First-principles data

With r2SCAN+rVV10, we obtain for a 5-layer stack of BN in Ab Ba Ac Cb Bc stacking (stacking written from the bottom layer up, anion sites capitalized) a van der Waals gap between the facing atomic planes of layers 1 and 2 from the bottom of 3.285 Å, a van der Waals gap between the facing atomic planes of layers 2 and 3 from the bottom of 3.261 Å, a van der Waals gap between the facing atomic planes of layers 3 and 4 from the bottom of 3.265 Å and a van der Waals gap between the facing atomic planes of layers 4 and 5 from the bottom of 3.289 Å.

Calculations on a 5-layer stack of WS2 in AbA CaC BcB CaC AbA stacking (stacking written from the bottom layer up, anion sites capitalized) with LDA (remark: not checked against measurements) yield a van der Waals gap between the facing atomic planes of layers 1 and 2 from the bottom of 2.937 Å, a van der Waals gap between the facing atomic planes of layers 2 and 3 from the bottom of 2.944 Å, a van der Waals gap between the facing atomic planes of layers 3 and 4 from the bottom of 2.944 Å and a van der Waals gap between the facing atomic planes of layers 4 and 5 from the bottom of 2.937 Å.

Calculations on the AbA-CaC-AbA-BaB stacking polytype of 4-layer MoS2 (stacking written from the bottom layer up, anion sites capitalized) with r2SCAN+rVV10 yield a van der Waals gap between the facing atomic planes of layers 1 and 2 from the bottom of 3.100 Å, a van der Waals gap between the facing atomic planes of layers 2 and 3 from the bottom of 3.093 Å and a van der Waals gap between the facing atomic planes of layers 3 and 4 from the bottom of 3.118 Å.

Calculations on a 4-layer MoSe2 slab with the stacking sequence AbA BcB CbC BaB (stacking written from the bottom layer up, anion sites capitalized) with optB86b-vdW (remark: not checked against measurements) yield a van der Waals gap between the facing atomic planes of layers 1 and 2 from the bottom of 3.166 Å, a van der Waals gap between the facing atomic planes of layers 2 and 3 from the bottom of 3.174 Å and a van der Waals gap between the facing atomic planes of layers 3 and 4 from the bottom of 3.167 Å.